Calculated properties

FePtNi2 (Pmmm), (110) surface, 4.2 Å film / SevenNet-l3i5 (machine-learned potential) / E_surf 1.61 J m-2
tetragonal CoNiIn2 (110) (P4/mmm), 4.3 Å thick film / MACE-MPA-0 (machine-learned potential) / E_surf 0.99 J m-2
orthorhombic PtSi (Pnma), (010) surface, 5.4 Å film / optB88-vdW (remark: doubtful: it includes the strain energy of another functional's geometry) / E_surf 1.58 J m-2
MgCd2ZnS4 (Cm), (010) surface, 4.0 Å film / PET-OMAD-S+D3(BJ) (machine-learned potential) / E_surf 0.60 J m-2
Sc2GaN3 (I4/mmm), (001) surface, 19.7 Å film / LDA (remark: doubtful: it includes the strain energy of another functional's geometry) / E_surf 1.25 J m-2
monoclinic Hf6C5 (110) (C2/m), 14.0 Å thick film / PBEsol / E_surf 2.95 J m-2
alpha-LiGaO2 (R-3m), (11-20) surface, 7.3 Å film / PBE (remark: doubtful: it includes the strain energy of another functional's geometry) / E_surf 1.49 J m-2
rocksalt scandium nitride (001), 6.7 Å thick film / r2SCAN (remark: doubtful: it includes the strain energy of another functional's geometry) / E_surf 1.35 J m-2